Crystal; System; Method; Remark; Result
α-Al₂O₃ (0001), clean surface; ligand transfer O* + NbF5 → O-NbF4* + F*, which hands F to a top Al atom (originally bonded to 3 O), 1.37 nm^2 surface supercell; rev-vdW-DF2//r2SCAN+rVV10; not checked against measurements; "adsorption energy before reaction (negative if bound) -3.99 eV; reaction energy (from the separated reactants to the product) -4.08 eV"
H-covered Si(001)-2×1; "band of the scissor of GeH2 bonded to two Si (one mode per cell) at the reacting site before the step H* + H* → H2(g) (with both atoms from the first of two neighbouring top atoms that aren't dimerised (SiH-H and GeH-H); each site atom also has an outer H), 2.4 nm² cell"; r2SCAN+rVV10; "not checked against measurements; this method's intensities are noisy on Si and Ge, and weak ones by twofold or more"; infrared intensity (per cell, field normal to the surface) 4.7 km/mol